First-principles data

Task: estimate the r2SCAN+rVV10 result for the Ba5Se4S (001) surface (#71) (terminated by half a plane of BaS, with BaSe beneath).
Answer: specific surface energy 0.67 J/m^2

Task: estimate the r2SCAN result for the (001) surface of WPt2 (Immm) (ending in Pt over W).
Answer: specific surface energy 2.53 J/m^2